Computed values

[LDA on r²SCAN+rVV10 geometries] Pca2_1 ZrO2 (101) slab in vacuum (8 cation layers), polar axis c, with 2 × (F⁻ added on the positive face and O replaced by F on the negative face) per 37 Å² cell (remark: not checked against measurements; includes the effect of the field from its faces' net charge): surface excess energy per unit area, averaged over the top and bottom surfaces and referenced to the crystal and free HF and H2O at 0 K = 0.685 J/m², E_rel w.r.t. bulk monoclinic P21/c, HF(g) and H2O(g) at 0 K = 238.2 meV per cation, formation energy per surface charge pair from the bare film and HF, with H2O as byproduct (negative values are favorable) = -3.096 eV
[PBEsol on r²SCAN+rVV10 geometries] a free-standing (011) film of 8 cation layers cut from polar orthorhombic (Pca21) HfO2, polar axis c, 1×2 cell, with 1 × (OH⁻ added on the positive face and H⁺ added on the negative face) per 74 Å² cell (remark: not checked against measurements; includes the effect of the field from its faces' net charge): surface excess energy per unit area relative to the parent crystal and gaseous H2O at 0 K, averaged over both sides = 1.429 J/m², energy with respect to the bulk monoclinic (P21/c) phase and isolated H2O at 0 K = 474.2 meV per cation
[one-shot HSE06 on r²SCAN+rVV10 orbitals and geometries] a free-standing (001) film of 4 cation layers cut from polar orthorhombic (Pca21) Hf0.5Zr0.5O2, polar axis c, Hf and Zr in alternate planes, bare, faces named by its polarization as cut (remark: not checked against measurements; the film left that phase as it relaxed, and what it became depends on the search): surface excess energy per unit area relative to the parent crystal, averaged over both sides = 1.359 J/m², E_rel (reference: bulk monoclinic P21/c) = 627.5 meV per cation